HSE12+SOC predicts that orthorhombic HfTi<sub>2</sub>NbN<sub>4</sub> (Pmm2) has a density of states within about 0.2 eV of the Fermi level of 0.349 states/eV per atom.

HSE06 gives tetragonal In<sub>2</sub>GeTe (I-42d) a lattice constant a of 6.397 Å, a lattice constant c of 12.83 Å, a density of 5.441 g/cm³, a mean distance to the nearest neighbour of 2.702 Å and a mean distance from Te to its 4 nearest neighbours of 2.940 Å.

r²SCAN gives trigonal AuPbAs (P3m1) a density of states within about 0.2 eV of the Fermi level of 0.175 states/eV per atom.

WC gives hexagonal Ca<sub>3</sub>Al<sub>4</sub>Zn<sub>2</sub> (P-62m) (same cell size and shape as Ca<sub>3</sub>Al<sub>4</sub>Sn<sub>2</sub>) (remark: doubtful) a density of states within about 0.2 eV of the Fermi level of 0.456 states/eV per atom.

r2SCAN+D3(BJ) predicts that trigonal Ta<sub>2</sub>CO (P3m1) (same cell size and shape as Ta<sub>2</sub>CN) has a density of states within about 0.2 eV of the Fermi level of 0.146 states/eV per atom, a Drude plasma energy (mean over directions) of 2.625 eV, a Drude plasma energy (in the basal plane) of 2.983 eV, a Drude plasma energy (along c) of 1.696 eV, a resistivity times mean free path, ρλ (mean over directions) of 42.55 10⁻¹⁶ Ω m² and a resistivity times mean free path, ρλ (in the basal plane) of 34.03 10⁻¹⁶ Ω m².

PET-OMat-S (machine-learned potential) predicts that rhombohedral In<sub>4</sub>P<sub>3</sub>Sb (R3m) (same cell size and shape as In<sub>4</sub>As<sub>3</sub>Sb) has a lowest optical phonon at the zone centre (negative if imaginary) of 23.84 cm⁻¹.

HSE06 predicts that rhombohedral CdAl<sub>4</sub>As<sub>4</sub>S (R3m) (-0.75% (0001) biaxial strain) has a calculated band gap of 2.26 eV.

PBEsol gives Ca2Pd3Al (R-3m) a bulk modulus of 97 GPa.

DD-r2SCANH gives tetragonal AuIn<sub>5</sub>S<sub>4</sub>Se<sub>4</sub> (P-42m) (same cell size and shape as AgIn<sub>5</sub>S<sub>4</sub>Se<sub>4</sub>) a calculated smallest direct gap of 1.280 eV.

SevenNet-l3i5 (machine-learned potential) gives cubic BaWF<sub>6</sub> (Fm-3m) (uniaxial strain ε = +1% along [001]) (remark: without LO-TO splitting) a highest zone-center phonon frequency of 592 cm⁻¹.

PBEsol+D4+SOC gives tetragonal Sr<sub>2</sub>SeF<sub>2</sub> (I4/mmm) a lowest optical phonon at the zone centre (negative if imaginary) of 95.50 cm⁻¹.

HSE06 gives monoclinic CsRb<sub>3</sub>Tl<sub>2</sub>Ag<sub>2</sub>Te<sub>4</sub> (Pm) (same cell size and shape as CsRb<sub>3</sub>Tl<sub>2</sub>In<sub>2</sub>Te<sub>4</sub>) a lowest optical phonon at the zone centre (negative if imaginary) of 14.46 cm⁻¹.

MACE-MPA-0 (machine-learned potential) predicts that CsAuCuTe2 (Cmme) has a bulk modulus of 14 GPa.

PBEsol on HSE06 bands+SOC gives tetragonal NaZn<sub>2</sub>AlO<sub>4</sub> (I-42m) an electron mobility at 300 K (mean over directions) of 124.0 cm²/(V s), an electron mobility at 300 K (in the basal plane) of 129.5 cm²/(V s) and an electron mobility at 300 K (along c) of 113.0 cm²/(V s).

SevenNet-l3i5 (machine-learned potential) predicts that cubic KNaLiAlH<sub>6</sub> (F-43m) has an elastic Debye temperature of 513.3 K.

MACE-MPA-0 (machine-learned potential) predicts that AgInRuH6 (P312) (remark: without LO-TO splitting) has a highest zone-center phonon frequency of 1766 cm⁻¹.